{"compound": "monoclinic Rb4HCl2Br", "space_group": "P2/m, no. 10", "method": "B1WC", "V/N [Å^3/atom]": 35}
{"compound": "orthorhombic calcium magnesium oxide", "space_group": "Pmmn, no. 59", "system": "biaxially strained by +2.4% in the (001) plane", "method": "r2SCAN+D3(BJ)-ATM", "calculated minimum direct energy gap [eV]": 4.848}
{"compound": "MgSeO4", "space_group": "I-4", "method": "HISS", "minimum optical phonon frequency ω_min at the Γ point (imaginary modes negative) [cm^-1]": 87.86}
{"compound": "ZrMn2O6", "space_group": "P-31m", "system": "at 7.5 GPa", "method": "DFT (PBEsol)", "remark": "not the ground state", "calculated band gap [eV]": 1.1}